DFT results

| formula | case | theory | remark | result |
|---|---|---|---|---|
| the reaction Rh(EtCp)(chd)* → Rh(chd)* + (EtCp)* on Rh(111) precovered with 10.2 H per nm² | 1.57 nm² cell, chd: 1,3-cyclohexadiene | rev-vdW-DF2 | this method missed its lab check on clean surfaces' barriers; any barrier to entering the layer is left out; DFT didn't follow the whole path; the saddle is mainly another motion than the bond's breaking | transition-state level on the energy profile, with the gas-phase reactant as zero -0.74 eV |
| reaction Co(iPr-amd)2* → Co(CH3CH(CH3)NC(CH2)NCH(CH3)CH3)(iPr-amd)* + H* on Si-terminated CoSi2(111) precovered with 6.1 H per nm² | 1.49 nm² cell, iPr-amd: N,N'-diisopropylacetamidinate | r²SCAN+rVV10//rev-vdW-DF2 | the same calculation in rev-vdW-DF2 missed its lab check on clean surfaces' barriers; any barrier to entering the layer is left out; may be bound too weakly, as this method favours another spin | transition-state level on the energy profile, with the gas-phase reactant as zero -1.08 eV |
| reaction Ir(MeCp)(chd)* → Ir(cyclo[CH2CHCHCHCHCH])(MeCp)* + H* on Ir(211) precovered with 7.7 O per nm² | 1.82 nm² cell, chd: 1,3-cyclohexadiene | optB88-vdW//rev-vdW-DF2 | the same calculation in rev-vdW-DF2 missed its lab check on clean surfaces' barriers; the barrier may be far too high, as the path may not begin at the reactant's lowest pose | transition-state level on the energy profile, with the gas-phase reactant as zero -1.00 eV |
| CH3CH2I* → C2H5* + I* on Cp-precovered Ru(0001) (1.9 Cp/nm²) | slab cell with a surface area of 1.59 nm² | RPBE//rev-vdW-DF2 | any barrier to entering the layer is left out; further bonds break past the saddle | transition-state level on the energy profile, with the gas-phase reactant as zero 0.05 eV |
| N2H4* → NH2NH* + H* on Mo(321) precovered with 6.3 I/nm² | slab cell with a surface area of 1.11 nm² | RPBE//rev-vdW-DF2 | the barrier may be too high, as the path starts above the reactants' lowest state; any barrier to entering the layer is left out | transition-state level on the energy profile, with the gas-phase reactant as zero 0.36 eV |
| elementary step PtF6* → PtF5* + F* on the H-precovered (2.5 per nm²) Si-terminated PtSi(011) surface, axes b < a < c | slab cell with a surface area of 1.58 nm² | optB88-vdW//rev-vdW-DF2 | the same calculation in rev-vdW-DF2 missed its lab check on clean surfaces' barriers; any barrier to entering the layer is left out; further bonds break past the saddle | transition-state level on the energy profile, with the gas-phase reactant as zero -6.65 eV |
| reaction CO* → C* + O* on Ni/Si-terminated NiSi(111) precovered with 8.6 CO per nm² | slab cell with a surface area of 1.16 nm² | optB88-vdW//rev-vdW-DF2 | the same calculation in rev-vdW-DF2 missed its lab check on clean surfaces' barriers; the barrier may be far too high, as the path may not begin at the reactant's lowest pose; the surface itself rearranges; the layer rearranges into a higher form than its reference, and a lower one may exist | transition-state level on the energy profile, with the gas-phase reactant as zero 0.96 eV; TS energy shift, covered minus clean surface, gas-referenced 1.00 eV |
| reaction Ru(tmm)(CO)3* → Ru(CO)3* + tmm* on Al-terminated RuAl(100) precovered with 6.2 CH3 per nm² | 1.61 nm² cell, tmm: trimethylenemethane | RPBE//rev-vdW-DF2 | a lower path may have been missed; DFT didn't follow the whole path; the saddle is mainly another motion than the bond's breaking | transition-state level on the energy profile, with the gas-phase reactant as zero 3.85 eV |
| reaction Ti(CH3)2Cp2* → Ti(CH3)2(Cp)* + (Cp)* on Si-terminated C54-TiSi2(111) precovered with 2.8 (Cp) per nm² | slab cell with a surface area of 1.82 nm² | RPBE//rev-vdW-DF2 | - | transition-state level on the energy profile, with the gas-phase reactant as zero 3.63 eV; TS energy shift, covered minus clean surface, gas-referenced 1.72 eV |
| surface reaction CoCl2(ads) → CoCl(ads) + Cl(ads) on Al/Co-terminated CoAl(110) with 17.6 Co adatoms per nm² | slab cell with a surface area of 0.91 nm² | optB88-vdW//rev-vdW-DF2 | the same calculation in rev-vdW-DF2 missed its lab check on clean surfaces' barriers; the barrier may be too high, as the path starts above the reactants' lowest state | transition-state level on the energy profile, with the gas-phase reactant as zero -3.47 eV |
| SiHCl3* dissociation into SiHCl2* and Cl* on the Si-terminated (112) surface of tetragonal MoSi2 with 5.6 preadsorbed I atoms per nm² | slab cell with a surface area of 1.24 nm² | rev-vdW-DF2 | this method missed its lab check on clean surfaces' barriers; the barrier may be too high, as the path starts above the reactants' lowest state; the surface itself rearranges; the layer rearranges into a higher form than its reference, and a lower one may exist; the search may have missed a lower arrangement of the layer | transition-state level on the energy profile, with the gas-phase reactant as zero 1.38 eV |
| elementary step Si3H8* → SiH3SiH2SiH2* + H* on CoSi(100) (Co/Si termination, CO precoverage 3.4 nm⁻²) | slab cell with a surface area of 1.17 nm² | optB88-vdW//rev-vdW-DF2 | the same calculation in rev-vdW-DF2 missed its lab check on clean surfaces' barriers | transition-state level on the energy profile, with the gas-phase reactant as zero -2.07 eV |
| reaction Cu(dmap)2* → Cu(dmap)* + dmap* on Al-terminated θ-CuAl2(001) precovered with 10.9 O per nm² | 1.83 nm² cell, dmap: 1-dimethylamino-2-propoxide | rev-vdW-DF2 | this method missed its lab check on clean surfaces' barriers; the layer has a lower arrangement that the search missed; the surface itself rearranges; the layer rearranges into a higher form than its reference, and a lower one may exist | transition-state level on the energy profile, with the gas-phase reactant as zero -3.47 eV |
| dissociation of AlH(CH3)2* into AlH(CH3)* and CH3* on the Al-terminated Al3Ta(110) slab precovered by CH3O at 8.6 per nm² | slab cell with a surface area of 1.4 nm² | RPBE//rev-vdW-DF2 | the layer has a lower arrangement that the search missed; the surface itself rearranges; the layer rearranges into a higher form than its reference, and a lower one may exist; only an estimate, as no saddle converged | transition-state level on the energy profile, with the gas-phase reactant as zero 2.30 eV |
| reaction Ti(N(CH3)2)2Cl2* → Ti(N(CH3)2)2Cl* + Cl* on Al-terminated γ-TiAl(110) precovered with 5.8 C2H5 per nm² | slab cell with a surface area of 1.37 nm² | RPBE//rev-vdW-DF2 | the barrier may be too high, as the path starts above the reactants' lowest state; the surface itself rearranges; may include the slab's own magnetism; the program warned about an electronic state; the layer rearranges into a higher form than its reference, and a lower one may exist; may include a further rebuilding of the surface | transition-state level on the energy profile, with the gas-phase reactant as zero 2.63 eV |
| the reaction AlI3* → AlI2* + I* on Al-terminated Al3Ti(110) precovered with 6.4 I per nm² | 1.4 nm² cell | r²SCAN+rVV10//rev-vdW-DF2 | the same calculation in rev-vdW-DF2 missed its lab check on clean surfaces' barriers; the layer has a lower arrangement that the search missed; the surface itself rearranges; the layer rearranges into a higher form than its reference, and a lower one may exist; only an estimate, as no saddle converged | transition-state level on the energy profile, with the gas-phase reactant as zero 1.53 eV; TS energy shift, covered minus clean surface, gas-referenced 4.00 eV |